DFT results

amorphous multicomponent oxide with In, Ga and Zn cations in a mole ratio of 1:3:2, Zn atom (bonded to 4 O; 3.87 Å from the defect) at an O vacancy holding one H (charge +1; as H on metal; the missing O was bonded to 2 Ga and 1 Zn; nearest metals Ga at 1.9 Å, Zn at 1.9 Å, Ga at 2.4 Å, Ga at 3.7 Å and Zn at 3.9 Å); HSE06 on r2SCAN geometries (remark: such values missed their lab check; a learned potential made the glass); ⁶⁷Zn quadrupolar coupling constant C_Q: 25.6 MHz
zinc-blende SiGe, hafnium interstitial (Hf_i), atomically ordered alloy, minimum-energy site along the migration pathway; DFT-HSE06 (remark: not checked against measurements); principal value of the isotropic elastic dipole tensor, P, for q = +1 and EF = E_VBM (positive = expansive): 8.9 eV
dimerized Si(100) (2×1) fully covered by OH/H pairs, one per dimer, with the OH groups in line along one side of the row, C atom (in C6H10; bonded to 2 C, and to Si of the surface; one of 2 alike) of reacted 3-hexyne (inserted into a surface Si-Si bond), θ = 0.85 nm⁻²; r2SCAN ΔSCF on r2SCAN+rVV10 geometries (remark: not checked against measurements; other products may be lower); core-level C 1s binding-energy shift (relative to C bonded to 2 C in gaseous hexyne): -1.64 eV; initial-state part of the C 1s shift (relative to C bonded to 2 C in gaseous hexyne): 0.93 eV; final-state (screening) part of the C 1s shift (relative to C bonded to 2 C in gaseous hexyne): -2.57 eV
dissociative electron attachment to gas-phase Cr(PF3)2 forming PF3⁻ and Cr(PF3); PBE0-D3(BJ)//ωB97X-D3(BJ) (remark: not checked against measurements); thermochemical threshold at 0 K: 0.53 eV
intermediate in the gas-phase ligand-exchange reaction TiCl4 + AlH3 → TiHCl3 + AlH2Cl, S = 0, new bonds formed and old bonds not yet broken; ωB97X-D3(BJ); Al-Cl internuclear distance for the bond formed in going from reactants to products: 2.27 angstrom; Al-Cl Mayer bond order (bond formed by the reaction): 0.62
single gas-phase pair of neutral Zn and Br atoms, lowest electronic state found, relative to the separated-atom limit; scalar-relativistic CCSD(T) (remark: not checked against measurements); pair interaction energy at an interatomic distance of 0.35 Å: 4622.3 eV; pair interaction energy at an interatomic distance of 0.4 Å: 3196.7 eV; pair interaction energy at an interatomic distance of 0.45 Å: 2301.2 eV; pair interaction energy at an interatomic distance of 0.5 Å: 1678.0 eV; pair interaction energy at an interatomic distance of 0.6 Å: 939.1 eV; pair interaction energy at an interatomic distance of 0.7 Å: 545.6 eV
CHCC(C)CC_ads on ruthenium (10-11); r2SCAN+rVV10//rev-vdW-DF2 (remark: the same calculation in rev-vdW-DF2 missed its lab check); ΔEf [CH4(g)/H2(g) reference]: 7.94 eV
amorphous multicomponent oxide with In, Ga and Zn cations in a mole ratio of 1:3:6, Zn atom (bonded to 4 O; to 3 O without the defect; 3.53 Å from the defect) at an O vacancy holding one H (charge +1; as H on metal; the missing O was bonded to 1 Ga and 3 Zn; nearest metals Zn at 1.7 Å, Zn at 1.9 Å, Zn at 2.2 Å, Ga at 2.9 Å and Zn at 2.9 Å); DFT-r2SCAN (remark: such values missed their lab check; a learned potential made the glass); ⁶⁷Zn quadrupolar coupling constant C_Q: 36.4 MHz; asymmetry ηQ of the quadrupole coupling tensor: 0.20
gas-phase reaction Al(CH3CH(CH2)CH3)2Cl → Al(CH3CH(CH2)CH3)(CH3)Cl + CH3CHCH2; ωB97M(2)//PBE0-D3(BJ) (remark: not checked against measurements); enthalpy of reaction at 298 K: 81.7 kJ mol⁻¹
alpha-Al2O3 (R-3c), niobium replacing aluminum (Nb_Al), charge state +2, free-carrier scattering neglected, defect concentration 1 × 10²⁰ cm⁻³, directionally averaged; r2SCAN + T-matrix and Boltzmann transport (remark: this method missed its lab check on dopants that give free carriers; the defect's scattering is probably a little low; may not be converged in the phonon mesh); LTC at 300 K with the defect modelled solely by changes in interatomic force constants: 32.2 W/m·K
the (10-13)[1-210] symmetric tilt grain boundary in AlB2-type TiB2; r2SCAN + Landauer transport (remark: this method missed its lab check on pure metals' clean boundaries); specific resistance, ↑ spin channel only: 8.55 fΩ m²; AR_↓: 8.22 fΩ m²
alpha-quartz SiO2 (P3221), defect pair of the hydrogen interstitial and the fluorine interstitial (H_i–F_i), spin state with total moment 1 μB for defect charge +1 and 0 μB for defect charge 0, metastable form of the defect at charge +1; DFT-HSE06 (remark: one charge would lose its carrier to a band; such energies were too low in their lab check); photon energy of vertical emission on electron capture at charge +1, if radiative: 6.68 eV; vertical optical transition energy for hole ionization at q = +1: 1.14 eV
amorphous InGaZnO4 (a-InGaZnO4), In atom (bonded to 6 O; 3.94 Å from the defect) at interstitial H (charge -1; as H on metal; nearest metals Zn at 1.6 Å, Zn at 1.8 Å, In at 2.7 Å, In at 2.7 Å and Zn at 3.2 Å); DFT-r2SCAN (remark: not checked against measurements; a learned potential made the glass; usually not the lowest form at this charge; includes a lasting rearrangement of the glass; without the cell's charged background, about 0.2 eV higher per unit of positive charge; with the core hole its sign may differ); initial-state In 1s core-level shift (CLS) from the mean In binding energy in the defect-free film: -0.23 eV; initial-state In 1s core-level binding energy shift relative to the same atom in the defect-free structure: 0.00 eV
bcc W, V_W-mediated Ag_W diffusion, path: the lowest for long-range travel; DFT-PBEsol (remark: this method missed its lab check); activation energy for migration under hydrostatic strain, volume change -1.5%: 1.787 eV; activation energy for migration under hydrostatic strain, volume change +1.5%: 1.738 eV; diffusion barrier with -2% equibiaxial strain applied in the (110) plane (most favourable orientation): 1.679 eV; Em under [100] uniaxial stress at -1% strain (most favourable orientation): 1.763 eV; Em under [100] uniaxial stress at +1% strain (most favourable orientation): 1.749 eV
Mo(110) with a terrace Br density of 3.6 per nm², etch step *MoBr3 + *Br → MoBr4(g) (the Mo is an adatom, and takes Br from the terrace), lateral cell area of 1.12 nm²; r2SCAN+rVV10; zero-point correction to the activation barrier (from an intermediate): 0.00 eV
fragmentation of adsorbed SiIOCH3 into CH3O and SiI adspecies on Si-terminated NbSi2(10-12); rev-vdW-DF2 (remark: the barrier may be too low, as DFT didn't follow the whole path); O–Si distance in the transition state, breaking bond: 2.05 angstrom; rigid-slab imaginary frequency at the first-order saddle point, given as a positive number: 20 cm⁻¹; Q_ads^TS (Bader, net): -0.72 e; ZPE difference between transition state and initial state: -0.03 eV